Li2ZnSiSe4 in I-4 was studied in HSE06, with r2SCAN's spin-orbit correction, where its calculated bandgap of the photodiode absorber equals 3.69 eV. ScY₃S₆ in P2₁/m was studied in HSE06, with r2SCAN's spin-orbit correction, where its calculated bandgap of the photodiode absorber equals 1.81 eV. Within HSE06, with r2SCAN's spin-orbit correction, NbTlCl₆ in C2/c is found to have a calculated bandgap of the photodiode absorber of 3.14 eV. Within HSE06, with r2SCAN's spin-orbit correction, half-Heusler RhScTe is found to have a calculated bandgap of the photodiode absorber of 1.00 eV. Sc2MoO6 in P321 (wavelength: 248, thickness: 2000, diameter: 50, bias: 3, gap: HSE06, bands: semilocal) was studied in HSE06, with r2SCAN's spin-orbit correction, where its calculated bandgap of the photodiode absorber equals 3.65 eV. ZrMgN₂ in I4₁/amd was studied in HSE06, with r2SCAN's spin-orbit correction, where its calculated bandgap of the photodiode absorber equals 1.57 eV. Au2SbS2 in C2/m was studied in HSE06, with r2SCAN's spin-orbit correction, where its calculated bandgap of the photodiode absorber equals 1.41 eV. NaAg3O2 in Ibam (wavelength: 355, thickness: 2000, diameter: 50, bias: 3, gap: HSE06, bands: semilocal, hole mobility: 1) was studied in HSE06, with r2SCAN's spin-orbit correction (remark: with an input set by hand), where its calculated bandgap of the photodiode absorber equals 1.75 eV. Within HSE06, with r2SCAN's spin-orbit correction, SnZnTl₂Te₄ in I4̄2m is found to have a calculated bandgap of the photodiode absorber of 0.71 eV. Within HSE06, with r2SCAN's spin-orbit correction, PbTe₃ in P2₁/m is found to have a calculated bandgap of the photodiode absorber of 0.36 eV. InNaS₂ in R3̄m (wavelength: 250, thickness: 2000, diameter: 50, bias: 3, gap: HSE06, bands: semilocal) was studied in HSE06, with r2SCAN's spin-orbit correction, where its calculated bandgap of the photodiode absorber equals 2.81 eV. Within HSE06, without spin-orbit coupling, Mg3Si4O10(O2) in Cc is found to have a calculated bandgap of the photodiode absorber of 5.52 eV. YInO3 in P63cm was studied in HSE06, with r2SCAN's spin-orbit correction, where its calculated bandgap of the photodiode absorber equals 3.60 eV. Within HSE06, without spin-orbit coupling, CsErO2 in P63/mmc (wavelength: 193, thickness: 1000, diameter: 30, bias: 2, gap: HSE06, bands: semilocal) (remark: 4f levels left out) is found to have a calculated bandgap of the photodiode absorber of 4.16 eV. Within HSE06, with r2SCAN's spin-orbit correction, In₂Te₂S in Imm2 is found to have a calculated bandgap of the photodiode absorber of 1.64 eV. GeSiSe₃ in C2/m (wavelength: 940, thickness: 600, diameter: 5, bias: 1.2, gap: HSE06, bands: hse06, shift: -0.94) was studied in HSE06, with r2SCAN's spin-orbit correction and a shift set by hand (remark: with an input set by hand), where its calculated bandgap of the photodiode absorber equals 0.60 eV. UMgPb₂O₆ in P2₁/c (wavelength: 193, thickness: 2000, diameter: 80, bias: 5, gap: HSE06, bands: hse06) was studied in HSE06, with r2SCAN's spin-orbit correction, where its calculated bandgap of the photodiode absorber equals 2.59 eV. Within HSE06, with r2SCAN's spin-orbit correction, stannite-type copper zinc germanium sulfide is found to have a calculated bandgap of the photodiode absorber of 1.62 eV. Within HSE06, without spin-orbit coupling, antifluorite beryllium carbide is found to have a calculated bandgap of the photodiode absorber of 1.91 eV. Al₅La₃O₁₂ in Ia3̄d was studied in HSE06, with r2SCAN's spin-orbit correction, where its calculated bandgap of the photodiode absorber equals 5.23 eV. Zn₂AgBO₄ in I4̄2m (wavelength: 280, thickness: 2000, diameter: 50, bias: 3, gap: HSE06, bands: semilocal) was studied in HSE06, with r2SCAN's spin-orbit correction, where its calculated bandgap of the photodiode absorber equals 2.05 eV. Bi₂Na₄O₅ in P1̄ was studied in HSE06, with r2SCAN's spin-orbit correction, where its calculated bandgap of the photodiode absorber equals 3.00 eV. Within HSE06, with r2SCAN's spin-orbit correction, alpha-strontium cyanamide in Pnma is found to have a calculated bandgap of the photodiode absorber of 4.84 eV. Within HSE06, with r2SCAN's spin-orbit correction, BiLaO₃ in R3c is found to have a calculated bandgap of the photodiode absorber of 3.93 eV. Within HSE06, with r2SCAN's spin-orbit correction, Co2Si-type distrontium germanide (wavelength: 850, thickness: 1500, diameter: 30, bias: 3, gap: HSE06, bands: hse06) is found to have a calculated bandgap of the photodiode absorber of 0.78 eV. GaDy₃O₆ in Cmc2₁ (wavelength: 213, thickness: 1200, diameter: 40, bias: 3, gap: G0W0, bands: semilocal) was studied in G₀W₀@r2SCAN, without spin-orbit coupling (remark: 4f levels left out), where its calculated bandgap of the photodiode absorber equals 5.94 eV. Sr₂CaB₂O₆ in C2/m was studied in HSE06, with r2SCAN's spin-orbit correction, where its calculated bandgap of the photodiode absorber equals 5.69 eV. Within HSE06, with r2SCAN's spin-orbit correction, GaInAg₂O₄ in C2/m (wavelength: 355, thickness: 2000, diameter: 80, bias: 5, gap: HSE06, bands: semilocal) is found to have a calculated bandgap of the photodiode absorber of 1.75 eV. AgLuBaSe₃ in Cmcm was studied in HSE06, with r2SCAN's spin-orbit correction, where its calculated bandgap of the photodiode absorber equals 1.97 eV. Within HSE06, with r2SCAN's spin-orbit correction, InSb₃Te₆ in P2₁/m is found to have a calculated bandgap of the photodiode absorber of 0.43 eV. Within HSE06, with r2SCAN's spin-orbit correction, Pb₂SrBaO₆ in Pmc2₁ is found to have a calculated bandgap of the photodiode absorber of 1.08 eV. BaGe₇N₁₀ in Pc was studied in HSE06, with r2SCAN's spin-orbit correction, where its calculated bandgap of the photodiode absorber equals 3.85 eV.